{"compound": "free-standing (100) slab of nonpolar orthorhombic (Pbcn) ZrO2 with 6 cation layers", "system": "Miller indices based on a 5.0 × 5.6 × 5.2 Å unit cell, relaxed in-plane lattice constants, areas taken before relaxation, unpassivated", "method": "r²SCAN+rVV10", "remark": "not checked against measurements; the Pbcn crystal isn't quite a minimum; the film left that phase as it relaxed, and what it became depends on the search", "mean cation–O bond length for 2-coordinate O at the surface [angstrom]": 1.98, "mean QTAIM charge of surface O with 2 nearest-neighbour cations [e]": -1.21, "mean cation–O bond length for 4-coordinate O at the surface [angstrom]": 2.25, "mean QTAIM charge of surface O with 4 nearest-neighbour cations [e]": -1.39}